First-principles data

| formula | system | theory | remark | result |
|---|---|---|---|---|
| gaseous Me2SO2 | name: dimethyl sulfone | PBE0-D3(BJ)//ωB97X-D3(BJ) | - | vertical IE 10.67 eV; adiabatic ionisation energy 10.37 eV |
| gas-phase reaction MoF6 + SiH(NH2)3 → MoHF5 + SiF(NH2)3 | second reactant: a molecular model of a hydride on nitride; surface modeled: silicon nitride | PBE0-D3(BJ)//ωB97X-D3(BJ) | not checked against measurements | reaction enthalpy ΔHr (298 K) -47.3 kJ/mol |
| Al-doped polar orthorhombic HfO₂ (Pca2₁) with Al on 6.25% of cation sites and charge-compensating vacancies on 1.56% of O sites | (001) film at -3% biaxial strain, one quasi-random Hf30Al2O63 cell, uniform polarization reversal through the tetragonal structure | DFT-r2SCAN | not checked against measurements | polarization reversal barrier 87.4 meV per formula unit; ΔE(reversed − initial), same dopant site occupancy 39.1 meV per formula unit; spontaneous polarization Ps (half the switched charge along c) 53.5 μC/cm² |
| vapor-phase conversion of TaCl₅ to Ta(CH₃N(CH₃)NH)Cl₄ by protonolysis with (CH₃)₂NNH₂ (byproduct HCl) | - | ωB97X-D3(BJ) | - | entropy change of the reaction at 298 K and 1 bar -23.3 J/(mol K); reaction zero-point energy change ΔE_ZPE -12.2 kJ/mol |
| amorphous AlOF | reaction Al* + PMe3(g) → Al(PMe3)* at a top Al atom (originally bonded to 4 F and 2 O), in a rebuilt form of the surface, 1.39 nm² cell | ωB97M-V//r²SCAN+rVV10 | not checked against measurements; a state may be metastable; one site of one small amorphous model | reaction energy of ligand uptake -0.93 eV |
| amorphous Al₂O₃ with 7.2 OH/nm² | (cyclopentadienyl)trimethoxohafnium adsorbed, 1.11 nm² cell | r²SCAN+rVV10 | one patch of a glass that a learned potential made; the slab has a lower form | adsorption-induced change in cell dipole moment, positive with the positive end outward 0.17 e Å; ZPE correction to E_ads 0.13 eV; ΔS_ads^harm at 250 °C, 1 bar -285 J/(mol K) |
| amorphous SiO₂ with 4.1 OH/nm² | MoO2Cl2 adsorbed on a full inhibitor layer of butyl(dimethylamino)dimethylsilane (bound by SiMe2(nBu)(NMe2) + H* → SiC6H15* + C2H7N; 2.1 per nm²), less one molecule per cell,, 1.45 nm² cell | transition-state theory on optB88-vdW//r²SCAN+rVV10 | not checked against measurements; one patch of a glass that a learned potential made; the slab has a lower form; with estimated vibrations | activation energy of non-dissociative desorption at 400 °C (Arrhenius) 0.60 eV; log10[k_des,mol (s⁻¹)] at 250 °C 10.6; log10[k_des,mol (s⁻¹)] at 400 °C 12.0; log10[k_des,mol (s⁻¹)] at 550 °C 12.8 |
| SiH₃Cl adsorbed on the (010) surface of NiSi with mixed Ni/Si termination (lattice parameters b < a < c) | - | optB88-vdW//rev-vdW-DF2 | the same calculation in rev-vdW-DF2 missed its lab check on binding energies; some starts fell apart, so it may be short-lived | Gibbs free energy change on adsorption (harmonic) at 200 °C and 10 Pa 0.37 eV; Gibbs free energy change on adsorption (harmonic) at 300 °C and 10 Pa 0.62 eV; Gibbs free energy change on adsorption (harmonic) at 400 °C and 10 Pa 0.86 eV |
| reactant complex of the gas-phase reaction Hf(MeCp)2(CH3)2 + HOSiH2OSiH2OH → Hf(OSiH2OSiH2OH)(MeCp)(CH3)2 + MeCpH | singlet; second reactant: a molecular model of a pair of neighbouring silanols; surface modeled: silica; MeCpH: 1-methylcyclopentadiene | ωB97X-D3(BJ) | - | ΔS with respect to the free reactants at 298 K and 1 bar -180.4 J/(mol K); Hirshfeld charge of the first reactant fragment 0.09 e |
| second transition state in the aqueous cleavage of the Si-Si bond of SiH(OH)2-SiH3 (a cluster model of silicon) by HF | 3 further explicit waters, etchant at 1 mol/L, associative path; at this point: Si-Si breaks and 3 H transfers | ωB97M-V/SMD//B3LYP-D4 | - | Si-Si Wiberg bond order (bond to the leaving group) 0.19; IAO charge on the central Si atom 1.68 e; IAO charge q(Si) of the leaving atom -0.28 e |
| metal-insulator-metal stack (amorphous SiO₂, TaN(001) electrodes, O excess of 4.0 atoms/nm²) | O atom (bonded to 2 Si at 1.61 to 1.63 Å with an angle of 146°; 5.3 Å into the amorphous SiO2 from the electrode's outer plane) in a stack | LAK ΔSCF on r²SCAN geometries | atoms' shifts narrowly missed their lab check; one small model of the interface; the shift's zero is unsure by a few tenths of an eV | ΔEB(O 1s) relative to the a-SiO₂ average taken 3–5.5 Å from the metal electrode 0.19 eV |
| W (110), bare | reaction C5H14NSi* + NH3 → SiMe3(NMe2) + NH2* at a full inhibitor layer of (dimethylamino)trimethylsilane (bound by SiMe3(NMe2) → SiC5H14N* + ½ H2; 2.0 per nm²), 1.48 nm² cell | rev-vdW-DF2//r²SCAN+rVV10 | r2SCAN+rVV10 missed its lab check on layers' densities and losses | ETS relative to the separated reactants 0.78 eV; E(adsorbed products) − E(separated reactants) -0.76 eV; reaction energy including product desorption, relative to the separated reactants 0.00 eV; energy of desorption of the volatile product 0.76 eV |